Simulation summary

A surface Zr atom (bonded to 6 O, and to Cl of the adsorbate; 1.3 Å below the adsorbate-free surface's top heavy atom; one of 3 alike) beside reacted SOCl2 (split into ClOS (on O and Zr) and Cl (on Zr)) on bare monoclinic-phase ZrO2 (-111) substrate (at a coverage of 0.75/nm²) was studied in r²SCAN+rVV10 (remark: other products may be lower), where its d_min(Zr–O) equals 2.04 Å, its longest Zr–O bond length equals 2.21 Å and its length of the Zr-Cl bond to the adsorbed species equals 2.66 Å.